DFT results

r²SCAN run on AuAg3Ti3 (Cmmm, #65), (010) in-plane biaxial strain of -2.4%, no out-of-plane cell relaxation finished: calculated band gap = 0.00 eV